When a (1 1 0) slab of FeCoNi₄ [Pmm2] (thickness t = 6.0 Å) is calculated with SOGGA (remark: doubtful), the spin polarization around the Fermi energy is -70.20 %. When a (1 1 0) slab of Sc₅MnCu₄ [P4/mmm] (thickness t = 6.7 Å) is calculated with r2SCAN+rVV10 (remark: doubtful), the spin polarization around the Fermi energy is -2.96 %.